Simulation summary

Compound; System; Functional; Remark; Initial-state ΔBE(In 1s) vs. the In mean in the defect-free film [eV]; Initial-state In 1s core-level shift (CLS) from the same atom's binding energy in the pristine structure [eV]
amorphous InGaZnO4; "In atom (bonded to 6 O; 2.71 Å from the defect) at interstitial H (charge +1; as a hydroxyl; nearest metals In at 2.5 Å, In at 2.7 Å, In at 2.7 Å, Ga at 2.7 Å and Ga at 2.8 Å)"; r2SCAN; "not checked against measurements; a learned potential made the glass; without the cell's charged background, about 0.2 eV higher per unit of positive charge; with the core hole its sign may differ"; 0.30; 0.07